Simulation summary

rhombohedral ZnGdPO [R$\bar{3}$m, No. 166], +0.5% axial strain in the [1$\bar{1}$00] direction by GGA-PBEsol => magnetic moment per atom 1.75 μB/atom